amorphous HfO2 surface bearing 6.7 OH groups per nm², reaction [C4H10N]* + Hf(NMe2)4 → NMe2* + [C4H10N]Hf(NMe2)3 (Hf(NMe2)4 = tetrakis(dimethylamido)hafnium) at a full inhibitor layer of butylamine (bound by BuNH2 + OH* → C4H10N* + H2O; 4.2 per nm²), less one molecule per cell,, 1.19 nm² of surface per supercell | optB88-vdW//r²SCAN+rVV10 (remark: not checked against measurements; from a constrained structure, not a true saddle; one patch of a glass that a learned potential made; the constraint may raise the top; the products lie above the transition state) | energy of the transition state with respect to the separated reactants: -0.30 eV
amorphous Al2O3, reaction Al-O + H2 → Al-H + H-O of one molecule with one Al-O bond, mean over 3 typical bonds | r²SCAN on r²SCAN+rVV10 geometries (remark: barely checked against measurements; a learned potential made the glass; probably about 0.2 eV too low, to judge by coupled cluster on molecules; the search is unsure in glasses with a metal; many such bonds gave no path; at some sites the attacked bond doesn't fully break; at some sites a higher saddle may lie on the way) | reaction barrier measured from the free molecule and the empty glass: 2.85 eV
a-Si3N4 with an areal density of 4.3 per nm² for NH2 and 4.3 per nm² for NH, reaction Ru(tmm)(CO)3 → Ru(tmm)(CO)2* + CO (Ru(tmm)(CO)3 = tricarbonyl(trimethylenemethane)ruthenium) at a full inhibitor layer of CF3COOH (bound by CF3COOH + NH2* → C2O2F3* + NH3; 3.4 per nm²), less one molecule per cell,, 1.16 nm² of surface per supercell | HSE06-D3(BJ)//r²SCAN+rVV10 (remark: not checked against measurements; an unconfirmed saddle; its edge-sharing tetrahedra may be unusually reactive; one patch of a glass that a learned potential made; the slab has a lower form) | energy of the transition state with respect to the separated reactants: 1.27 eV | ΔE‡ (from the adsorbed state): 1.93 eV | transition-state energy difference between the inhibited and uninhibited surfaces (inhibited − uninhibited, each at its best site): 0.43 eV
clean (110) surface of molybdenum, reaction Ru(EtCp)2 → Ru(EtCp)* + EtCp* (Ru(EtCp)2 = bis(ethylcyclopentadienyl)ruthenium) at a full inhibitor layer of butanethiol (bound by BuSH → C4H9S* + ½ H2; 5.9 per nm²), less one molecule per cell,, 1.54 nm² of surface per supercell | r²SCAN+rVV10 (remark: not checked against measurements; from a constrained structure, not a true saddle; the inhibitors move aside, over an unknown barrier; the top may be a constrained point on the way into the layer) | energy of the transition state with respect to the separated reactants: 2.63 eV | transition-state energy difference between the inhibited and uninhibited surfaces (inhibited − uninhibited, each at its best site): 5.12 eV
clean (110) surface of tungsten, reaction Hf(NEtMe)4 → Hf(NEtMe)3* + NEtMe* (Hf(NEtMe)4 = tetrakis(ethylmethylamido)hafnium) at a full inhibitor layer of ethanol (bound by EtOH → C2H5O* + ½ H2; 6.7 per nm²), 1.48 nm² of surface per supercell | rev-vdW-DF2//r²SCAN+rVV10 (remark: not checked against measurements; from a constrained structure, not a true saddle; the inhibitors move aside, over an unknown barrier) | energy of the transition state with respect to the separated reactants: 5.22 eV | ΔE‡ (from the adsorbed state): 5.87 eV | transition-state energy difference between the inhibited and uninhibited surfaces (inhibited − uninhibited, each at its best site): 7.92 eV
clean (0001) surface of ruthenium, reaction Hf(NMe2)4 → C8H23HfN4* + H* (by C-H scission; Hf(NMe2)4 = tetrakis(dimethylamido)hafnium) at a full inhibitor layer of bis(dimethylamino)dimethylsilane (bound by SiMe2(NMe2)2 → SiC6H17N2* + ½ H2; 1.9 per nm²), 1.57 nm² of surface per supercell | r²SCAN+rVV10 (remark: not checked against measurements; the inhibitors move aside, over an unknown barrier) | energy of the transition state with respect to the separated reactants: 0.43 eV | ΔE‡ (from the adsorbed state): 1.17 eV | transition-state energy difference between the inhibited and uninhibited surfaces (inhibited − uninhibited, each at its best site): 4.01 eV | energy of the adsorbed products relative to the separated reactants: -0.20 eV
amorphous SiO2 with 4.1 OH per nm², reaction [CH3O3S]* + Mo(CO)6 → [CH3O3S]Mo(CO)5* + CO at a full inhibitor layer of methanesulfonic acid (bound by MeSO3H + OH* → CH3SO3* + H2O; 3.4 per nm²), less one molecule per cell,, 1.45 nm² cell | ωB97M-V//r²SCAN+rVV10 (remark: not checked against measurements; one patch of a glass that a learned potential made; the slab has a lower form) | energy of the transition state with respect to the separated reactants: 0.62 eV | ΔE‡ (from the adsorbed state): 1.53 eV | energy of the adsorbed products relative to the separated reactants: 0.22 eV | overall reaction energy, separated reactants to separated products: 0.40 eV
Si52N56H16 model of Si-rich a-SiN:H with 13% hydrogen content, reaction Si-Si + H2O → Si-OH + H-Si of one molecule with one Si-Si bond, lowest located in a site search for this bond type | rev-vdW-DF2 on r²SCAN+rVV10 geometries (remark: barely checked against measurements; the glass is a bond-switching model; probably about 0.2 eV too low, to judge by coupled cluster on molecules) | reaction barrier measured from the free molecule and the empty glass: 0.29 eV
Si27C18O45H54 model of porous organosilicate glass (SiCOH) with two methyls for every three silicon atoms, reaction Si-CH3 + HF → Si-F + CH4 of one molecule with one Si-CH3 bond, single site chosen for a low-energy product: bond length 1.84 Å, Si under attack with 3 O and 1 C neighbors, departing C with 3 H and 1 Si neighbors and angles to the bond of 109°, 111° and 113° | rev-vdW-DF2 on r²SCAN+rVV10 geometries (remark: barely checked against measurements; the glass is a bond-switching model; probably about 0.2 eV too low, to judge by coupled cluster on molecules) | reaction barrier measured from the free molecule and the empty glass: 1.52 eV | ΔE‡ relative to the molecule's lowest minimum beside the bond: 1.65 eV
clean TiN(100), reaction MoOCl4 → MoOCl3* + Cl* at a full inhibitor layer of bis(dimethylamino)dimethylsilane (bound by SiMe2(NMe2)2 → SiC4H12N* + C2H6N*; 1.1 per nm²), 1.78 nm² of surface per supercell | rev-vdW-DF2//r²SCAN+rVV10 (remark: not checked against measurements) | energy of the transition state with respect to the separated reactants: -3.85 eV | ΔE‡ (from the adsorbed state): 0.87 eV | transition-state energy difference between the inhibited and uninhibited surfaces (inhibited − uninhibited, each at its best site): 0.62 eV | energy of the adsorbed products relative to the separated reactants: -3.87 eV
CaMgSi2O6 with an amorphous structure, reaction Si-O + H2O → Si-OH + H-O of one molecule with one Si-O bond, at one 1.91 Å bond selected for low product energy, attacked Si coordinated by 5 O, leaving O by 2 Si and 1 Mg, its other bonds at 93° and 138° to the breaking bond | r²SCAN+rVV10 (remark: barely checked against measurements; a learned potential made the glass; other bonds change too; probably about 0.2 eV too low, to judge by coupled cluster on molecules; the search is unsure in glasses with a metal; the highest of 2 saddles) | reaction barrier measured from the free molecule and the empty glass: 0.33 eV
clean (110) surface of copper, reaction Hf(NMe2)4 → C8H23HfN4* + H* (by C-H scission; Hf(NMe2)4 = tetrakis(dimethylamido)hafnium) at a full inhibitor layer of butanethiol (bound by BuSH → C4H9S* + ½ H2; 5.6 per nm²), less one molecule per cell,, 1.08 nm² of surface per supercell | rev-vdW-DF2//r²SCAN+rVV10 (remark: not checked against measurements; the inhibitors move aside, over an unknown barrier) | energy of the transition state with respect to the separated reactants: 1.48 eV | ΔE‡ (from the adsorbed state): 2.15 eV
amorphous TiO2 surface bearing 4.1 OH groups per nm², reaction O-H* + Hf(NMe2)4 → O-Hf(NMe2)3* + HNMe2 (Hf(NMe2)4 = tetrakis(dimethylamido)hafnium) at a full inhibitor layer of 3-hexyne (bound by hexyne + H* → C6H11*; 2.7 per nm²), less one molecule per cell,, 1.46 nm² of surface per supercell | optB88-vdW//r²SCAN+rVV10 (remark: not checked against measurements; one patch of a glass that a learned potential made; the top may be a constrained point on the way into the layer) | energy of the transition state with respect to the separated reactants: -0.68 eV | transition-state energy difference between the inhibited and uninhibited surfaces (inhibited − uninhibited, each at its best site): 1.49 eV
clean (0001) surface of cobalt, reaction Hf(NMe2)4 → C8H23HfN4* + H* (by C-H scission; Hf(NMe2)4 = tetrakis(dimethylamido)hafnium) at a full inhibitor layer of acetylacetone (enol) (bound by Hacac → C5H7O2* + ½ H2; 2.7 per nm²), less one molecule per cell,, 1.47 nm² of surface per supercell | optB88-vdW//r²SCAN+rVV10 (remark: not checked against measurements) | energy of the transition state with respect to the separated reactants: -0.47 eV | ΔE‡ (from the adsorbed state): 0.25 eV | energy of the adsorbed products relative to the separated reactants: -1.01 eV